Calculated properties

r²SCAN run on (100)-oriented D023 TiAl3 surface (I4/mmm, tetragonal), 3.9 Å thick film finished: WF = 4.27 eV
PET-OMat-S (machine-learned potential) run on orthorhombic W2GeSi3 (Cmmm, orthorhombic), neutral germanium antisite on the silicon site (next to 1 Ge, 4 Si and 5 W), 24-atom supercell, referenced to the pure elements finished: formation enthalpy = 0.68 eV
GGA-PBE run on orthorhombic SnSiO4 (Cmmm, orthorhombic) finished: computed bandgap energy = 2.17 eV
r²SCAN run on orthorhombic TlCl (Cmcm, orthorhombic), selenium at the chlorine position, substituted fraction x = 1/12 finished: cell parameter a = 4.223 Å, lattice constant b = 12.19 Å, cell length c = 4.748 Å, average distance from the impurity site to the 5 nearest atoms = 3.123 Å, volumetric strain based on volume per atom = -0.164 %
LDA run on rhombohedral CsIO3 (R3m, rhombohedral), phosphorus at the oxygen position, substituted fraction x = 1/27 finished: total magnetization of the cell = 1 μ_B, highest spin moment of any atom = 0.713 μ_B
HSE06@PBE run on (010)-oriented monoclinic HfO2 surface (P21/c, monoclinic), 5.2 Å thick film finished: computed bandgap energy = 3.46 eV; vs observed: bulk HfO2 (monoclinic, P21/c): band gap = 5.8 eV
WC run on (001)-oriented face-centered cubic Pd surface, 15.5 Å thick film finished: WF = 5.08 eV; vs observed: Pd (fcc, Fm-3m): work function = 5.12 eV
RPBE run on cubic W (Im-3m, cubic) finished: near-Fermi-level density of states (DOS, window half-width ≈ 0.4 eV) = 0.455 states/eV per atom
LDA run on trigonal NiAl2 (P-3m1, trigonal), zinc at the aluminum position, substituted fraction x = 1/18 finished: near-Fermi-level density of states (DOS, window half-width ≈ 0.4 eV) = 0.420 states/eV per atom
GGA-PBEsol run on (11-20)-oriented CuPt-ordered InGaSb2 surface, 8.9 Å thick film finished: VBM depth below vacuum = 4.59 eV
PET-OMAD-S (machine-learned potential) run on MoWSi4 (Cmmm) finished: incompressibility = 209 GPa
GGA-PBEsol run on monoclinic In6Al2P6SbAs (Cm, monoclinic) (remark: doubtful) finished: hole eff. mass (directional harmonic avg.) = 0.151 m_e